## Sn$_3$Ti$_5$ (space group #193), Lu atom occupying a Ti lattice site (8-fold site), 1 of 20 replaced
SCAN+rVV10 results
mean density of states in a window of roughly ±0.4 eV centred on E$_F$: 0.857 states/eV per atom

## Nb2Mo2S7Se (space group P3m1), neutral S vacancy (site 7 of 7), 36-atom cell
rev-vdW-DF2 results
mean density of states in a window of roughly ±0.4 eV centred on E$_F$: 0.393 states/eV per atom

## Ga$_6$Ni$_5$ (space group #71)
DFT-PBEsol results
incompressibility: 158 GPa

## HgMgSe$_2$ (space group #31), Cl atom occupying a Se lattice site (next to 1 Hg and 3 Mg), 1 of 16 replaced
DFT-PBEsol results
ΔE$_{sub}$: -0.22 eV

## EuLaI4 (space group C2/c), S substituting for I (site 2 of 2), 1 in 16
SevenNet-l3i5 (machine-learned potential) results
ΔE$_{sub}$: -1.00 eV

## Rh$_2$Ti, (010)-cut slab, around 12 Å in thickness
hybrid DFT (HSE06) results
workfunction: 4.98 eV

## Sr3SSe2 (space group Immm)
DFT-PBEsol results
S-wave velocity of the polycrystalline material: 2.661 km/s
Debye temperature Θ$_D$ from the average sound velocity: 286.5 K

## Al$_3$Ga$_2$(10$\bar{1}$1) slab (space group #166), t$_{film}$ = 5.0 Å
HISS results
theoretical E$_g$: 0.00 eV

## Rh7Ni (space group Fm-3m), Zn substituting for Ni, 1 in 4
DFT (r2SCAN) results
mean density of states in a window of roughly ±0.4 eV centred on E$_F$: 1.161 states/eV per atom
electron spin polarization in an energy window around E$_F$: -10.40 %
cell spin magnetic moment: 10.09 μ_B
largest atomic spin magnetic moment: 1.164 μ_B

## In$_2$Ni$_2$Sr, (001)-cut slab, roughly 10 angstroms thick, using the ordered phase's crystallographic axes, outermost indium atoms replaced by aluminum
hybrid DFT (HSE06) results
mean density of states in a window of roughly ±0.2 eV centred on E$_F$: 0.565 states/eV per atom

## Co2In2SnBi (space group Cm)
DFT (LDA) results
mean density of states in a window of roughly ±0.4 eV centred on E$_F$: 0.797 states/eV per atom

## BiHf$_4$AsP$_2$(11$\bar{2}$0) slab (space group #187), t$_{film}$ = 5.6 Å
DFT-PBEsol results
mean density of states in a window of roughly ±0.2 eV centred on E$_F$: 0.414 states/eV per atom

## Ga$_4$Zn$_8$ScLa (space group #12)
PET-OMat-S (machine-learned potential) results
formation energy referenced to the Cmmm phases of ScZn$_4$Ga$_2$ and LaZn$_4$Ga$_2$: 12.20 meV per atom

## NaScS2 (space group R-3m), As substituting for S, 1 in 14
TASK results
cell spin magnetic moment: 1 μ_B
largest atomic spin magnetic moment: 0.304 μ_B

## Ru$_2$W(001) slab (space group #141), t$_{film}$ = 11.7 Å
WC results
remark: doubtful: it includes the strain energy of another functional's geometry
surface formation energy: 3.65 J/m2

## chalcopyrite magnesium germanium arsenide
HSE12s results
theoretical largest spacing between adjacent energy levels near the Fermi level: 1.583 eV
theoretical E$_{LUMO}$ − E$_{HOMO}$: 1.583 eV